{"formula": "AlGeLaN4Sr", "sg": "I-4, tetragonal", "xc": "PBEsol, at the ground state's structure", "estimated depth of Ce³⁺'s 5d level below the conduction band [eV]": 0.55}
{"formula": "WMo6Be6B8", "sg": "P63/m", "xc": "r²SCAN", "shear modulus [GPa]": 215, "Young's modulus [GPa]": 510}
{"formula": "C4HfWZr2 (10-17) surface", "sg": "R-3m, rhombohedral", "xc": "r²SCAN", "remark": "perhaps lowered by a distortion", "surface energy [J/m2]": 2.54}
{"formula": "AlMgSbTe", "sg": "P3m1, trigonal", "xc": "r2SCAN+rVV10", "density [g/cm³]": 4.00, "energy above competing phases [meV/atom]": 57, "cohesive energy [eV/atom]": 3.29}
{"formula": "Heusler AlCu2Hf", "xc": "RPA on RPBE's orbitals, for r2SCAN's lowest face", "surface energy by the RPA [J/m²]": 2.08}
{"formula": "Ni12Sn2Te2W", "sg": "I4mm, tetragonal", "xc": "PBEsol", "volume [Å³/atom]": 13.4}
{"formula": "Pt6Si", "sg": "P4/mmm, tetragonal", "xc": "r2SCAN+rVV10", "calculated band gap [eV]": 0.00}
{"formula": "AsB3P2", "sg": "Cmc21, orthorhombic", "xc": "QSGW with the vertex", "band gap by QSGW with the vertex [eV]": 2.12, "least direct gap by QSGW with the vertex [eV]": 2.15}